TiSiO4 (titanium orthosilicate) (No. 65), under biaxial strain of -0.75% in the (010) plane; DFT-PBEsol (remark: doubtful); static dielectric constant ε_0 58 [expt.: Ti0.5Si0.5O2 (alloy): static permittivity = 23 (sol-gel film calcined at 600 C, 0.5 kHz to 13 MHz, approximate)]
ilmenite-type lithium metaarsenate, under biaxial strain of -1.6% in the (0001) plane; HSE06@PBE; calculated E_g (direct) 6.108 eV
MgZn5O6 (Cm), -1% uniaxial strain along [100]; DFT-PBEsol; a 11.71 Å; length of lattice vector b 3.260 Å; c 7.679 Å; density ρ 5.235 g/cc; ⟨d_NN⟩ 1.969 Å; shortest Zn–neighbor distance in the first coordination shell 1.968 Å
Pb3CdSn2S6 (Cmmm); DFT-PBEsol; volume 24 Å^3/atom
cubic aluminium phosphide, shear strain of +2.25% between the [110] and [001] directions; DFT (r2SCAN); lowest zone-center optical phonon frequency (negative if imaginary) 435.8 1/cm
SiO2 (silicon dioxide) (No. 198); MACE-MPA-0 (machine-learned potential); E_form -3.0 eV/atom [expt.: SiO2 (low quartz (α-quartz), P3121): formation enthalpy = -910.9 kJ/mol, or -3.147 eV/atom (298 K)]
413 MAX phase AlTi4N3, under biaxial strain of -2% in the (0001) plane; PET-MAD-S 1.6 (machine-learned potential); elastic strain energy 11.38 meV per atom; average in-plane stress (σ_xx + σ_yy)/2 (tensile > 0) -8.273 GPa
CoFe2Mo3C (No. 227); DFT-PBE; largest local magnetic moment (spin contribution) 1.320 μ_B
TiTa2Si6 (No. 21); MACE-MPA-0 (machine-learned potential); bulk elastic modulus 222 GPa
NiFe (No. 166); vdW-DF-cx; electronic DOS in a window of about ±0.2 eV centered on the Fermi energy 0.903 states/eV per atom; average v_F 3.491 10⁵ m/s; spin polarisation in the vicinity of the Fermi level -46.86 %; largest local magnetic moment (spin contribution) 2.450 μ_B; energy per atom referenced to the CsCl-type structure -86.06 meV per atom [expt.: Fe0.5Ni0.5 (alloy, Fm-3m): ordered moment = 2.54 μB (single crystal, for Fe, 300 K, disordered, neutron scattering)]
SbGaSe2Te, sheet, +1% biaxial strain in its plane; DFT-PBEsol; elastic strain energy 1.261 meV per atom; mean in-plane 2D stress (positive = tensile) 0.916 N/m
MgFBr (No. 194); optB88-vdW; volume 24 Å^3/atom
ordered W0.5Mo0.5O3 (No. 4); HSE06@PBE; calculated E_g (direct) 2.849 eV
HgTe (mercuric telluride) (No. 181); MACE-MPA-0 (machine-learned potential); lowest zone-center optical phonon frequency (negative if imaginary) -33.12 1/cm
Cr3TiO6 (No. 146); DFT-PBE; electronic DOS in a window of about ±0.2 eV centered on the Fermi energy 0.411 states/eV per atom; spin polarisation in the vicinity of the Fermi level -98.78 %; largest local magnetic moment (spin contribution) 2.753 μ_B
FeCo3 (No. 12), under biaxial strain of +2.4% in the (001) plane; MEAM (force field); elastic strain energy 9.457 meV per atom; average in-plane stress (σ_xx + σ_yy)/2 (tensile > 0) 5.209 GPa